Crystal & Space group & System & Functional & Remark & Result \\
\hline
Rb$_2$SrCdAs$_2$ & P-4m2, No. 115 & - & RS-DDH & - & calculated largest gap near E$_F$ 1.213 eV; calculated E$_{gap}$ (HOMO-LUMO) 1.213 eV \\
barium manganese niobate & P-3m1, No. 164 & neutral vacancy on the O sublattice (V$_{O}$) (next to 2 Nb), 30-atom cell & sX-LDA & doubtful: the moment doesn't fit the electron count, so bands are partly filled on this k-mesh & calculated largest gap near E$_F$ 1.971 eV; calculated E$_{gap}$ (HOMO-LUMO) 0.000 eV; M$_{tot}$ per cell 8.5 μB; highest spin magnetic moment among all atomic sites 4.663 μB \\
V$_2$Pt$_2$S$_3$Se$_5$ & Cm, No. 8 & P-on-S substitution (P$_{S}$) (site 2 of 3), 1 in 6 & r2SCAN0 & doubtful: the moment doesn't fit the electron count, so bands are partly filled on this k-mesh & calculated largest gap near E$_F$ 0.204 eV; calculated E$_{gap}$ (HOMO-LUMO) 0.000 eV; M$_{tot}$ per cell 3.5 μB; highest spin magnetic moment among all atomic sites 1.295 μB \\
CaMg$_2$PAs & P3m1, No. 156 & neutral As self-interstitial (As$_{i}$), 30-atom cell & BEEF-vdW & - & calculated largest gap near E$_F$ 0.876 eV; calculated E$_{gap}$ (HOMO-LUMO) 0.000 eV \\